Simulation summary

Task: estimate the PBE0-D3(BJ) on r2SCAN+rVV10 geometries result for the reaction B-O + H2 → B-H + H-O of one molecule with one B-O bond in borophosphosilicate glass (Si28B6P4O75, B:P:Si = 3:2:14) (mean over 3 typical bonds) (remark: barely checked against measurements; the glass is a bond-switching model; probably about 0.2 eV too low, to judge by coupled cluster on molecules; at some sites the attacked bond doesn't fully break).
Answer: reaction barrier measured from the free molecule and the empty glass 2.08 eV and barrier to reaction from the molecule's energetically most favourable state beside the bond 2.19 eV